First-principles data

| Compound | System | Method | Remark | Result |
|---|---|---|---|---|
| adsorbate-free α-Al₂O₃(0001) | ordered monolayer of the phosphonic acid C11H25O4P (R-PO(OH)2 → RPO3H* + H*, R = 11-hydroxyundecyl, H* on a surface anion) | optB88-vdW on rev-vdW-DF2 geometries | this kind of calculation missed its lab check; at one density or more, protons moved, so the layer isn't quite the equation's product; at one density or more, includes a rearrangement of the surface | packing density with the lowest energy per molecule (out of 2.56, 3.41 and 5.11) 2.56 molecules/nm² |
| bare monoclinic HfO2(-111) | ordered monolayer of the carboxylic acid C13H10O2 (R-COOH → RCOO* + H*, R = biphenyl-4-yl, H* on a surface anion) | optB88-vdW on rev-vdW-DF2 geometries | this kind of calculation missed its lab check | packing density with the lowest energy per molecule (out of 2.29 and 4.58) 2.29 molecules/nm² |